Calculated properties

ωB97X-D3(BJ) run on gaseous AgH, name: silver monohydride finished: Ag-H distance = 1.628 Å
ωB97X-D3(BJ) run on gaseous AgH⁺, doublet, cation of: silver monohydride finished: Ag-H distance = 1.696 Å